Calculated properties

- Ni contact to InP(110): r2SCAN interface energy -0.37 J/m²
- AlCo<sub>2</sub>SbTa<sub>2</sub> [I-42d, tetragonal]: HSE06 with spin–orbit coupling undoped Seebeck coefficient (a, 600 K) 46 μV/K
- Mn<sub>2</sub>O<sub>8</sub>SnSr<sub>2</sub> [C2/m, monoclinic]: r2SCAN+U rms displacement along one axis at 0 K (Sr) 0.038 Å, rms displacement along one axis at 0 K (Mn) 0.036 Å, rms displacement along one axis at 0 K (Sn) 0.031 Å, rms displacement along one axis at 0 K (O) 0.054 Å
- P-6m2 WC(10-11) on Pbca ZnAs(010): r2SCAN+rVV10 with HSE06 band edges (remark: this method failed a lab check: a barrier's change between two metals on one substrate) electron barrier 0.75 eV, hole barrier 0.16 eV
- melt-quenched amorphous La–Al–O (20 at.% La, 20 at.% Al and 60 at.% O), La-site Bi, site average: HSE06 (remark: this method missed its lab check; a learned potential made the glass; only 1 of 6 sites gave a value) vertical level above valence band (charge +2 to +1) 3.34 eV, vertical level below conduction band (charge +2 to +1) 2.03 eV
- Ca<sub>2</sub>O<sub>6</sub>OsPb [R3, rhombohedral], 189Os Mössbauer resonance: r2SCAN quadrupole coupling (Os) 2.06 mm/s, field gradient Vzz (Os) 2.89 ×10²¹ V/m², field gradient's asymmetry (Os) 0.00
- Ta(110)/1L PbI<sub>2</sub>: r2SCAN+rVV10 with HSE06 band edges (remark: the sheet didn't stay whole; this method failed a lab check: a barrier's change between two contacts, against spectra) electron barrier 0.833 eV
- Si<sub>3</sub>Y<sub>4</sub>Zn [Pmm2, orthorhombic]: r2SCAN field gradient Vzz (Zn) -1.79 ×10²¹ V/m², field gradient's asymmetry (Zn) 0.17, quadrupole coupling size (Zn) 5.28 MHz, highest NQR line (Zn) 1.57 MHz
- BInIrNi<sub>2</sub> [P4/mmm, tetragonal]: r2SCAN field gradient Vzz (Ir) -23.7 ×10²¹ V/m², field gradient's asymmetry (Ir) 0.00
- cesium dodecachlorododecaborate [R-3, rhombohedral], at T = 300 K: r2SCAN lattice thermal conductivity 0.18 W/(m K), isotopically pure lattice thermal conductivity 0.18 W/(m K), lattice thermal conductivity in 100 nm grains 0.17 W/(m K), lattice thermal diffusivity 0.15 mm²/s, heat capacity weighted anharmonic linewidth percent of frequency 2.7
- Nb2CrFe [Fm-3m]: r2SCAN with spin–orbit coupling magnetic anisotropy constant 0.050 MJ/m³, magnetic anisotropy energy 0.018 meV per magnetic atom
- Fe<sub>3</sub>RhZr<sub>2</sub> [P6<sub>3</sub>/mmc, hexagonal]: r2SCAN with spin–orbit coupling orbital moments (spins along c, Zr) -0.006 μB, orbital moments (spins along c, Fe) 0.053 μB, orbital moments (spins along a, Zr) -0.005 μB, orbital moments (spins along a, Fe) 0.053 μB
- MnO<sub>8</sub>P<sub>2</sub> [C2/c, monoclinic]: r2SCAN+U rms displacement at 298 K (O, a) 0.090 Å, rms displacement at 298 K (O, b) 0.097 Å, rms displacement at 298 K (O, c) 0.094 Å
- Ir<sub>4</sub>PtRh<sub>7</sub> [P-1, triclinic]: r2SCAN field gradient Vzz (Pt) 1.12 ×10²¹ V/m², field gradient's asymmetry (Pt) 0.82
- ZnVSF5 [P-1]: r2SCAN+U magnetic moment 0.0 μB/atom
- Mg<sub>4</sub>N<sub>4</sub>Ti [P-1, triclinic], Mg-site Cr, 2i Wyckoff site with reduced coordinates (0.25, 0.74, 0.5): r2SCAN with HSE06 band edges emission width at 300 K (hole capture at charge +1) 0.52 eV
- CaO<sub>2</sub>Zn [Pna2<sub>1</sub>, orthorhombic], antisite Ca on the Zn sublattice, under the most favorable growth conditions for the defect: r2SCAN with HSE06 band edges formation energy with Fermi level in mid gap 0.60 eV
- HfS<sub>5</sub>Sr<sub>2</sub>Zn [Cmc2<sub>1</sub>, orthorhombic], hole transport: r2SCAN with spin–orbit coupling Seebeck coefficient at 300 K (doping 1e+21 per cm³) 48 μV/K
- I41md NbAs(001) on R3c ZnSnO3(11-20): r2SCAN+rVV10 interface dipole -0.64 eV
- As<sub>8</sub>AuPt<sub>3</sub> [R-3, rhombohedral], 197Au Mössbauer resonance: r2SCAN quadrupole splitting (Au) -0.11 mm/s, field gradient Vzz (Au) -1.02 ×10²¹ V/m², field gradient's asymmetry (Au) 0.00
- AlCoRhY<sub>2</sub> [Imm2, orthorhombic]: r2SCAN with spin–orbit coupling orbital moments (spins along [1 0 −0.01], Y) -0.003 μB, orbital moments (spins along [1 0 −0.01], Co) 0.059 μB, orbital moments (spins along [1 0 −0.01], Rh) 0.005 μB, orbital moments (spins along b, Y) -0.001 μB
- CdIr<sub>2</sub>Se<sub>4</sub> [Fd-3m, cubic], 193Ir Mössbauer resonance: r2SCAN quadrupole splitting (Ir) -1.82 mm/s, field gradient Vzz (Ir) -11.8 ×10²¹ V/m², field gradient's asymmetry (Ir) 0.00
- AgO<sub>6</sub>SbSr<sub>2</sub> [P2<sub>1</sub>/c, monoclinic]: r2SCAN with spin–orbit coupling (remark: The undoped crystal's own electrons and holes change the coefficient by 10 μV/K or more up to 10¹⁸ per cm³ at 900 K, and the second set's often at heavier doping and lower temperature too. Those values hang on the gap, and on giving electrons and holes the same relaxation time. r2SCAN usually makes a gap too narrow) undoped Seebeck coefficient (900 K) -237 μV/K
- O<sub>2</sub>Sb<sub>2</sub>Se<sub>3</sub>Sr<sub>2</sub> [C2/m, monoclinic], O-site F: r2SCAN with HSE06 band edges (remark: By its imaginary polar vibration the perfect crystal would distort at 0 K, and these numbers are for the undistorted form) transition level above valence band (+1/0) 0.78 eV, transition level below conduction band (+1/0) 0.38 eV, transition level above valence band (0/-1) 0.78 eV, transition level below conduction band (0/-1) 0.38 eV